Simulation summary

With r2SCAN on r2SCAN+rVV10 geometries, we obtain for reacted SnCl4 (split into Cl2Sn (on Si and Ti) and 2 × Cl (on Ti)) on bare C54-TiSi2(001) (coverage 0.64 per nm²) (remark: the thin slab distorts; the surface is metastable, as it has a lower form; other products may be lower) a work function with the adsorbate of 4.66 eV.

With r2SCAN on r2SCAN+rVV10 geometries, we obtain for intact adsorbed BF3 on distorted form of the adsorbate-free c-TaN(100) surface (coverage 0.65 × 10¹⁴ cm⁻²) (remark: the thin slab distorts; the surface is metastable, as it has a lower form) a work function with the adsorbate of 3.75 eV.

Calculations on intact adsorbed GaCl3 on (2×2)-O_hcp/Ru(0001) at θ_O = 0.25 (coverage 0.99 × 10¹⁴ cm⁻²) with r2SCAN on r2SCAN+rVV10 geometries (remark: at best metastable, as a reacted form is lower) yield a work function with the adsorbate of 5.74 eV.

With r2SCAN on r2SCAN+rVV10 geometries, we obtain for the adsorbed product of the step H2 → H* + H* (H2 dissociates at a bond to H) on pristine Au(111) (coverage 0.86 × 10¹⁴ cm⁻²) (remark: the real surface's full reconstruction is left out; the product may have lower forms) a work function with the adsorbate of 5.19 eV.

Calculations on intact adsorbed NH3 on pristine Co(0001) (coverage 1.19 × 10¹⁴ cm⁻²) with r2SCAN on r2SCAN+rVV10 geometries yield a work function with the adsorbate of 3.97 eV.